Computed values

According to DFT (r2SCAN), BaAgAu2Ga2 (space group P-3m1) has an unscreened free-electron (Drude) plasma energy of 5.16 eV, a lowest principal unscreened plasma frequency of 1.15 eV, an energy of the lowest plasmon mode of 9.85 eV, a plasmonic FOM (−Re ε/Im ε) at 633 nm of 0.15, a solar absorptivity of the opaque material of 38 % and a visible light transmittance of a 10 nm film of 28 %.

According to r²SCAN+rVV10, SrLa6OsBr12 (space group R-3) has a nearest-neighbour bond length d(La–Os) of 2.83 Å, a nearest-neighbour bond length d(La–Br) of 3.03 Å and a nearest-neighbour bond length d(Sr–Br) of 3.04 Å.

According to DFT (r2SCAN), Ti3WB4 (space group Pm) has a L* (CIELAB colour) of 76, a colour parameter a* of -1, a CIELAB b* of 2 and a C*ab of 2.

At the DFT (r2SCAN) level, CuScOTe (space group P4/nmm) shows a volume of 17 Å³ per atom.

At the DFT (r2SCAN) level, MgTi3Co4 (space group R-3m) (remark: metallic, and in good metals electrons carry most of the heat) shows a bulk-to-shear modulus ratio of 1.59, a longitudinal sound velocity vL of 6.49 km/s, a transverse wave speed cT of 3.79 km/s, a vm of 4.21 km/s, a ΘD of 530 K and a minimum lattice thermal conductivity of 1.4 W m-1 K-1.

At the DFT (r2SCAN) level, BaPd5Ga2 (space group Immm) shows a 44 component of the elastic stiffness tensor in Voigt notation of 29.8 GPa, a 55 component of the elastic stiffness tensor in Voigt notation of 57.5 GPa and a 66 component of the elastic stiffness tensor in Voigt notation of 36.0 GPa.

According to r²SCAN+U, Er2CuGe4O12 (space group P-1) has an average net Bader charge per Er atom of 2.27 e, an average net Bader charge per Cu atom of 1.29 e, an average net Bader charge per Ge atom of 2.49 e and an average net Bader charge per O atom of -1.32 e.

According to r²SCAN+U, WO2F (space group C2/c) has a W 5d electron count per atom (filled states) of 3.2, an occupied W 5d band center relative to the valence band maximum of -4.99 eV, an O 2p electron count per atom (filled states) of 4.9, an occupied O 2p band center relative to the valence band maximum of -4.17 eV, a F 2p electron count per atom (filled states) of 5.6 and an occupied F 2p band center relative to the valence band maximum of -6.70 eV.